First-principles data

| Crystal | Symmetry | Functional | Remark | Result |
|---|---|---|---|---|
| monoclinic La4Mg3O9 | Cc, No. 9 | r2SCAN meta-GGA | - | E_f -3.2 eV atom⁻¹ |
| tetragonal CaLa2Se4(1 0 0) surface | I-42d, No. 122 | r²SCAN+rVV10 | may be polar | surface energy 1.1 J/m2 |
| triclinic Rb4B9S9 | P-1, No. 2 | the study of doping limits (r²SCAN, against HSE06's band edges) | - | n-type doping limit below the CBM 1.12 eV |
| orthorhombic NbIrTe5 | Cmcm, No. 63 | r²SCAN+rVV10 | - | calculated E_gap 0.0 eV |